Simulation summary

According to ωB97M-V//ωB97X-D3(BJ), the Cl-loss channel forming PCl(SH)⁻ in DEA to gaseous PCl2(SH) (remark: not checked against measurements) has a thermochemical threshold energy at 0 K of 1.54 eV.
According to PBE0-D3(BJ)//ωB97X-D3(BJ), the gas-phase DEA pathway of TaO(OH) with TaO⁻ as the ionic fragment and OH as the neutral fragment (remark: not checked against measurements) has a thermochemical threshold energy at 0 K of 4.09 eV.
According to PBE0-D3(BJ)//ωB97X-D3(BJ), the gas-phase dissociative electron attachment e⁻ + ZrCl3(OiPr) → ZrCl3 + OiPr⁻ (remark: not checked against measurements) has a thermochemical threshold energy at 0 K of 3.33 eV.
At the r2SCAN-D4//ωB97X-D3(BJ) level, the electron-induced heterolytic cleavage NbBr5 → NbBr4⁺ + Br⁻ in the gas phase (remark: not checked against measurements) shows a thermochemical threshold energy at 0 K of 6.36 eV.
According to r2SCAN-D4//ωB97X-D3(BJ), the electron-induced heterolytic cleavage YF3 → YF2⁺ + F⁻ in the gas phase (remark: not checked against measurements) has a thermochemical threshold energy at 0 K of 9.77 eV.
According to B2GP-PLYP-D3(BJ)//ωB97X-D3(BJ), the gas-phase EI fragmentation pathway Si3H8 + e⁻ → [Si2H5]⁺ + SiH3 + 2e⁻ (remark: not checked against measurements) has a thermochemical threshold energy at 0 K of 10.71 eV.
At the ωB97M-V//ωB97X-D3(BJ) level, the gas-phase dissociative ionization e⁻ + MnMe(CO)3 → MnMe(CO)2⁺ + CO + 2 e⁻ (remark: not checked against measurements; far from the other functionals; a ground state's spin is unsure) shows a thermochemical threshold energy at 0 K of 6.96 eV.
According to r2SCAN-D4//ωB97X-D3(BJ), the gas-phase dissociative electron attachment e⁻ + WF5(OiPr) → WF5⁻ + OiPr (remark: not checked against measurements) has a thermochemical threshold energy at 0 K of 2.09 eV.
At the B2GP-PLYP-D3(BJ)//ωB97X-D3(BJ) level, the gas-phase dissociative ionization e⁻ + GeO → Ge⁺ + O + 2 e⁻ (remark: not checked against measurements) shows a thermochemical threshold energy at 0 K of 14.51 eV.
At the r2SCAN-D4//ωB97X-D3(BJ) level, the gas-phase dissociative electron attachment e⁻ + BH2(NMe3) → BH(NMe3) + H⁻ (remark: not checked against measurements; a ground state's spin is unsure) shows a thermochemical threshold energy at 0 K of 3.72 eV.
At the PBE0-D3(BJ)//ωB97X-D3(BJ) level, the gas-phase ion-pair formation e⁻ + Ir(CNMe) → Ir⁺ + CNMe⁻ (as loosely held pieces) + e⁻ (CNMe: methyl isocyanide) (remark: not checked against measurements; a ground state's spin is unsure) shows a thermochemical threshold energy at 0 K of 12.02 eV.
At the B2GP-PLYP-D3(BJ)//ωB97X-D3(BJ) level, the gas-phase electron-impact dissociative ionization PH2(NCO) + e⁻ → NCO⁺ + PH2 + 2e⁻ (remark: not checked against measurements) shows a thermochemical threshold energy at 0 K of 15.34 eV.
At the B2GP-PLYP-D3(BJ)//ωB97X-D3(BJ) level, the gas-phase ion-pair formation e⁻ + S2 → S⁺ + S⁻ + e⁻ (parent molecule: disulfur) (remark: not checked against measurements) shows a thermochemical threshold energy at 0 K of 12.61 eV.
At the r2SCAN-D4//ωB97X-D3(BJ) level, the gas-phase reaction e + InFCl → InF + Cl⁺ + 2e (remark: not checked against measurements) shows a thermochemical threshold energy at 0 K of 14.96 eV.
According to ωB97M-V//ωB97X-D3(BJ), the gas-phase dissociative electron attachment e⁻ + BH → B + H⁻ (remark: not checked against measurements) has a thermochemical threshold energy at 0 K of 2.78 eV.
At the PBE0-D3(BJ)//ωB97X-D3(BJ) level, F-atom loss on electron ionization of gaseous BrF4 (products: BrF3⁺ + F + 2 e⁻) (remark: not checked against measurements) shows a thermochemical threshold energy at 0 K of 13.12 eV.
According to PBE0-D3(BJ)//ωB97X-D3(BJ), the gas-phase ion-pair formation e⁻ + Ni(CO)2(py) → Ni(CO)(py)⁻ + CO⁺ + e⁻ (py: pyridine) (remark: not checked against measurements; the double hybrid and the other functionals disagree) has a thermochemical threshold energy at 0 K of 14.56 eV.
According to ωB97M-V//ωB97X-D3(BJ), the gas-phase DEA pathway of CoF(CO)2 with CoF(CO)⁻ as the ionic fragment and CO as the neutral fragment (remark: not checked against measurements; spin-contaminated) has a thermochemical threshold energy at 0 K of -0.67 eV.
According to ωB97M-V//ωB97X-D3(BJ), the gas-phase dissociative electron attachment e⁻ + P(SiH3) → P⁻ + SiH3 (remark: not checked against measurements) has a thermochemical threshold energy at 0 K of 1.94 eV.
At the ωB97M-V//ωB97X-D3(BJ) level, the gas-phase ion-pair formation e⁻ + Si(OH)(OMe)3 → Si(OH)(OMe)2⁺ + OCH3⁻ + e⁻ (remark: not checked against measurements) shows a thermochemical threshold energy at 0 K of 10.02 eV.
According to r2SCAN-D4//ωB97X-D3(BJ), the gas-phase dissociative electron attachment e⁻ + MgO → Mg + O⁻ (remark: not checked against measurements) has a thermochemical threshold energy at 0 K of 1.12 eV.
At the PBE0-D3(BJ)//ωB97X-D3(BJ) level, the gas-phase reaction e + CF3CN → CF2CN + F⁺ + 2e (parent molecule: trifluoroacetonitrile) shows a thermochemical threshold energy at 0 K of 22.22 eV.
According to PBE0-D3(BJ)//ωB97X-D3(BJ), the gas-phase dissociative electron attachment e⁻ + AlH(OiPr) → AlH + OiPr⁻ (remark: not checked against measurements) has a thermochemical threshold energy at 0 K of 1.83 eV.
According to ωB97M-V//ωB97X-D3(BJ), the electron-induced heterolytic cleavage FeOF2 → FeF2⁺ + O⁻ in the gas phase (remark: not checked against measurements; unsure, as CCSD(T) disagrees; the double hybrid and the other functionals disagree) has a thermochemical threshold energy at 0 K of 11.35 eV.